First-principles data

trigonal ISbSe (#156) by r2SCAN+rVV10 → ρ 5.53 g/cc, formation energy with respect to competing phases 47 meV per atom, E_coh per atom 2.64 eV/atom [experiment: ISbSe (Pnma): density = 5.8 g/cm³ (single crystal)]
tetragonal CuGaGe2P4 (#82), temperature: 300 by Boltzmann equation in r2SCAN → avg. lattice thermal conductivity (LTC) at room temperature with the r2SCAN meta-GGA 50.4 W/(m·K)
orthorhombic F2Sn (#40) by r2SCAN meta-GGA → low-frequency dielectric constant 12.1
LiNbWO6 (R3) by r2SCAN meta-GGA → maximum thickness-extensional electromechanical coupling k_t² 48.0 %, d_33,max 99.0 pC/N, highest longitudinal piezoelectric stress constant 6.28 C/m2, max. clamped-film piezoelectric constant e31,f 7.67 C/m2, g_33,max 94.8 mV m/N, (e31,f²/ε)_max 88.1 GPa
tetragonal HgInMg (#99) by r2SCAN, for the best-conducting or the mean polarisation → energy of the first plasmon for the polarisation of highest conductivity or averaged over polarisations 10.24 eV
PdSe2Br6 (C2/m) by rev-vdW-DF2 → calculated band gap 0.72 eV
CaPdSi (P213) by r2SCAN meta-GGA → ρ 4.53 g/cc, formation energy with respect to competing phases 44 meV per atom, E_coh per atom 4.40 eV/atom, density of states at the Fermi energy 0.22 per eV per atom
rhombohedral Cl3LiPb (#161) by r2SCAN meta-GGA → net spin moment 0.00 μB/atom